Computed values

splitting of AlH(CH₃)₂* into AlH(CH₃)* and CH₃* on the aluminum-terminated (001) face of theta-CuAl₂ already bearing 2.2 acetylacetonate groups per square nanometer, 1.83 nm² cell, acac: acetylacetonate; harmonic transition-state theory on r²SCAN+rVV10//rev-vdW-DF2 (remark: the same calculation in rev-vdW-DF2 missed its lab check on clean surfaces' barriers; the layer has a lower arrangement that the search missed; the surface itself rearranges; counts from the reactant's rearranged layer); log10 of the reaction probability per collision from the gas (300 °C, if the layer doesn't block it): 0.0
Al(CH₃)₃* → Al(CH₃)₂* + CH₃* on Mo(110) precovered with 5.3 Br atoms/nm², 1.12 nm² cell; harmonic transition-state theory on RPBE//rev-vdW-DF2 (remark: the layer rearranges into a higher form than its reference, and a lower one may exist; may be too fast, as any rise to the separated fragments isn't counted); log10 of the reaction probability per collision from the gas (300 °C, if the layer doesn't block it): -14.1
surface reaction N₂H₄* → NH₂NH* + H* over Ru(0001) in the presence of 2.5 adsorbed acac groups per nm², 1.59 nm² cell, acac: acetylacetonate; harmonic transition-state theory on rev-vdW-DF2 (remark: this method missed its lab check on clean surfaces' barriers; the barrier may be too high, as the path starts above the reactants' lowest state; any barrier to entering the layer is left out); log10 of the reaction probability per collision from the gas (300 °C, if the layer doesn't block it): 0.0
CH₃OH(ads) → CH₂OH(ads) + H(ads) on Rh(111) at a CO precoverage of 9.9 nm⁻², 1.01 nm² cell; harmonic transition-state theory on RPBE//rev-vdW-DF2 (remark: the barrier may be too high, as the path starts above the reactants' lowest state; any barrier to entering the layer is left out); log10 of the reaction probability per collision from the gas (300 °C, if the layer doesn't block it): -15.1
formation of 2 O* from O₂* on the Si-terminated (112) facet of tetragonal MoSi₂ initially covered by 12.1 O adatoms per nm², 1.24 nm² cell; harmonic transition-state theory on rev-vdW-DF2 (remark: this method missed its lab check on clean surfaces' barriers; the layer has a lower arrangement that the search missed; the surface itself rearranges; the layer rearranges into a higher form than its reference, and a lower one may exist; may include a further rebuilding of the surface; the path may rise further; any barrier to entering the layer is left out; only an estimate, as no saddle converged); log10 of the reaction probability per collision from the gas (300 °C, if the layer doesn't block it): 0.0
reaction Ir(acac)3* → Ir(acac)2* + acac* on Ir(111) precovered with 3.7 NH per nm², 1.61 nm² cell, acac: acetylacetonate; harmonic transition-state theory on RPBE//rev-vdW-DF2 (remark: the search may have missed a lower arrangement of the layer; may be too fast, as any rise to the separated fragments isn't counted); log10 of the reaction probability per collision from the gas (300 °C, if the layer doesn't block it): -49.2